DFT results

Q: What does MS0 give for K substituting for Sr in SrLa2SnO6 (R-3) (1 in 4) (remark: doubtful: it includes the strain energy of another functional's geometry)?
A: The ΔE_sub is 4.78 eV.

Q: What does PBEsol give for Cu_Au (site 3 of 3) in Ca2Au4Ga3Sn intermetallic (C222) (1 in 12)?
A: The ΔE_sub is 0.58 eV.

Task: estimate the LDA result for Nb_Hf in hafnium palladium silicide (HfPdSi) (Pnma) (1 in 8) (remark: doubtful: it includes the strain energy of another functional's geometry).
Answer: ΔE_sub 0.84 eV

Task: estimate the PBEsol result for Zn_Co in L21 MnCo2Si (1 in 16).
Answer: ΔE_sub 1.64 eV